Q: What does HISS give for N on O's site in amorphous InGaZnO4 of low density (5.53 g/cm³) (at an O site originally bonded to Ga at 1.85 Å, Zn at 1.87 Å, Zn at 1.97 Å) (remark: a learned potential made the glass; not checked against measurements, and a related check on crystals missed; a single hole may be bound too weakly; one site in one model)?
A: The transition level below conduction band (+1/0) is 1.45 eV, the transition level below conduction band (0/-1) is 0.15 eV, the transition level above valence band (+1/0) is 2.11 eV and the transition level above valence band (0/-1) is 3.41 eV.

Task: estimate the HSE06-D3(BJ)//r2SCAN+rVV10 result for the reaction O-H* + SiH3(NiPr2) → O-SiH3* + HNiPr2 (SiH3(NiPr2) = (diisopropylamino)silane) on methylated amorphous SiO2 (a model of SiOCH), with 2.8 Si-CH3 and 1.4 OH per nm² (1.45 nm² cell) (remark: r2SCAN+rVV10 missed its lab check on barriers; one patch of a glass that a learned potential made; the slab may have a lower form).
Answer: activation barrier (from the adsorbed state) 0.33 eV and transition-state energy (relative to the separated reactants) -0.48 eV

Task: estimate the transition-state theory on optB88-vdW//r2SCAN+rVV10 result for the reaction C5H13O3Si* + H2 → C5H14O3Si + H* at a full inhibitor layer of trimethoxy(propyl)silane (bound by Si(nPr)(OMe)3 + H* → SiC5H13O2* + CH4O; 2.5 per nm²) on OH-terminated amorphous HfO₂ (6.7 OH nm⁻²) (10 Pa gas pressure, 1.19 nm² cell) (remark: r2SCAN+rVV10 missed its lab check on layers' densities and losses; one patch of a glass that a learned potential made; the reference surface relaxed to a lower form; with estimated vibrations).
Answer: Arrhenius activation energy of desorption of the gaseous product (250 °C) 1.19 eV and log10 of the rate constant of desorption of the gaseous product in s⁻¹ (250 °C) 9.8

Task: estimate the B3LYP-D4/C-PCM result for the third intermediate in the aqueous cleavage of the Ge-O bond of Ge(OH)2F-OSiH3 (a cluster model of SiGe's oxide) by HF2⁻ (3 further explicit waters, etchant at 1 mol/L, associative path; at this point: adduct).
Answer: Ge-O distance (bond to the leaving group) 2.061 Å

Task: estimate the harmonic transition-state theory on rev-vdW-DF2 result for the dissociation of adsorbed MoI₂ into adsorbed MoI and I on Mo(321) (remark: this method missed its lab check on barriers; DFT didn't follow the whole path).
Answer: log10 of the forward rate constant in s⁻¹ (200 °C) 9.6, log10 of the forward rate constant in s⁻¹ (300 °C) 10.1, log10 of the forward rate constant in s⁻¹ (400 °C) 10.4 and log10 of the backward rate constant in s⁻¹ (300 °C, per site at unit coverages) 10.6

Q: What does PBEsol give for the band of the antisymmetric B-H stretch of BH2 bonded to Ge and Si (one mode per cell) at the reacting site after the step BH3(g) → BH2* + H* (at the two atoms of one dimer (bare Si and bare Ge)) on Si(001)-(2×1) surface terminated with hydrogen except at the reaction site (cell area 2.4 nm²) (remark: the product may have lower forms)?
A: The mean length of the stretching bonds is 1.214 Å.